DFT results

Calculations on triclinic magnesium scandium tantalum sulfide (MgSc2TaS6) [No. 2] with r²SCAN+rVV10 yield a maximum magnetic moment on an individual atom of 0.18 μ_B, a μ_0M_s of 0.00 T, a magnitude of the spin polarisation of the Fermi-level density of states of 0.00 % and a lowest energy among non-FM spin configurations, referenced to FM of -15 meV per magnetic atom.
With r²SCAN+rVV10, we obtain for orthorhombic lanthanum bismuth zinc oxide (LaBiZnO4) [No. 29] a theoretical bandgap energy of 0.70 eV.